At the TASK level, N on O's site near the interface of amorphous Al2O3 on amorphous InGaZnO4 (0.2 Å into the amorphous InGaZnO4 from interface 1) (remark: one site in one model; shallow levels aren't counted; includes a wider rearrangement of the stack; its depth differs with its charge) shows a thermodynamically stable charge state with E_F at the valence band maximum of amorphous InGaZnO4 of 5 e.